Computed values

[rev-vdW-DF2] loss of one H atom from adsorbed CCHCH2CCCH2CH2CHO to the Ru(0001) surface, leaving CCHCH2CCCH2CH2CO* and H* (remark: this method missed its lab check): intrinsic activation energy of the surface step, from the adsorbed reactant = 0.27 eV
[rev-vdW-DF2] surface reaction H2O_ads → OH_ads + H_ads on tetragonal MoSi2(110) terminated by both Mo and Si atoms (remark: this method missed its lab check): intrinsic activation energy of the surface step, from the adsorbed reactant = 0.98 eV, ETS − E(gas-phase reactant) = 0.27 eV
[RPBE//rev-vdW-DF2] dissociation of adsorbed H2 into 2 adsorbed H atoms on Ir(111) at an EtCp coverage of 2.5 nm⁻², lateral cell area: 1.61 nm² (remark: it may split as it lands; the saddle is mainly another motion than the bond's breaking): intrinsic activation energy of the surface step, from the adsorbed reactant = 0.71 eV
[RPBE//rev-vdW-DF2] the reaction Mo(NH2)F3* → Mo(NH)F3* + H* on Mo/N-terminated β-Mo2N(001) (remark: the program warned about an electronic state): intrinsic activation energy of the surface step, from the adsorbed reactant = 1.23 eV
[optB88-vdW//rev-vdW-DF2] reaction MoO* → Mo* + O* on Mo(110) precovered with 10.7 O per nm², lateral cell area: 1.12 nm² (remark: the same calculation in rev-vdW-DF2 missed its lab check on clean surfaces' barriers; the layer rearranges into a higher form than its reference, and a lower one may exist; an adsorbed state may be short-lived; the layer has a lower arrangement that the search missed; the saddle has no imaginary mode on a rigid slab): intrinsic activation energy of the surface step, from the adsorbed reactant = 0.91 eV
[r2SCAN+rVV10//rev-vdW-DF2] CH2CCO* dissociation into CH2C* and CO* on Rh(111) (remark: the same calculation in rev-vdW-DF2 missed its lab check; the slab's lower magnetic state isn't used): intrinsic activation energy of the surface step, from the adsorbed reactant = 0.10 eV, ETS − E(gas-phase reactant) = -3.34 eV
[RPBE//rev-vdW-DF2] adsorbed-state dissociation Al(N(CH3)2)Cl2* → AlCl2* + N(CH3)2* on CoAl(110) terminated by both Al and Co: intrinsic activation energy of the surface step, from the adsorbed reactant = 0.64 eV, ETS − E(gas-phase reactant) = -0.30 eV